bare C54-TiSi2(001), reaction [C4H7O]* + Ru(tmm)(CO)3 → [C4H7O]Ru(tmm)(CO)2* + CO (Ru(tmm)(CO)3 = tricarbonyl(trimethylenemethane)ruthenium) at a full inhibitor layer of butanal (bound by butanal → C4H7O* + H*; 3.8 per nm²), less one molecule per cell,, 1.57 nm² cell | optB88-vdW//r²SCAN+rVV10 (remark: not checked against measurements; the slab has a lower form) | energy of the separated products relative to the separated reactants 1.11 eV
surface reaction C2H5(ads) + O(ads) → CH3CH(ads) + OH(ads) on Pt(111) | r²SCAN+rVV10//rev-vdW-DF2 (remark: not checked against measurements) | reaction energy relative to isolated adsorbed species, without coadsorbate interactions 0.02 eV